First-principles data

Compound & Case & Functional & Remark & Result \\
\hline
SiH$_{2}$SiH$_{2}$ on Mo(111) & - & optB88-vdW//rev-vdW-DF2 & the same calculation in rev-vdW-DF2 missed its lab check & formation energy with SiH$_{4}$(g) and H$_{2}$(g) as reference states -2.95 eV \\
Cl interstitial defect in amorphous Ga$_{2}$O$_{3}$ & site where it relaxes to chloride at q = -1, with Cl–Ga bonds of 2.31 and 2.35 Å, Fermi level at the CBM, referenced to ½Cl$_{2}$ & DD-PBE0 & a learned potential made the glass; not checked against measurements; one site in one model & formation energy in charge state -1 -2.08 eV \\
SiCl$_{2}$CH$_{3}$* on the Si-terminated hexagonal MoSi$_{2}$(10$\bar{1}$1) surface & - & rev-vdW-DF2 & this method missed its lab check & ΔE$_{f}$ [CH$_{4}$(g)/SiH$_{4}$(g)/HCl(g)/H$_{2}$(g) reference] -2.20 eV \\
Ru(Me-amd)2(CO) adsorbed on Ru/Si-terminated CsCl-type RuSi(110) & Me-amd: N,N'-dimethylacetamidinate & RPBE//rev-vdW-DF2 & the same calculation in rev-vdW-DF2 missed its lab check & E$_{f}$ [Ru(s)/CH$_{4}$(g)/NH$_{3}$(g)/H$_{2}$O(g)/H$_{2}$(g) references] 13.29 eV \\